Calculated properties

* clean Ru(0001) surface, reaction Ru(dmbd)(CO)3 → C9H9O3Ru* + H* (by C-H scission; Ru(dmbd)(CO)3 = tricarbonyl(2,3-dimethylbutadiene)ruthenium) at a full inhibitor layer of acetic acid (bound by AcOH → C2H3O2* + ½ H2; 7.6 per nm²), less one molecule per cell,, 1.57 nm² supercell: r2SCAN+rVV10 Bader charge of the reacting Ru atom at the transition state 0.08 e, Bader charge of the reacting C atom at the transition state -0.07 e, Bader charge of the reacting H atom at the transition state -0.16 e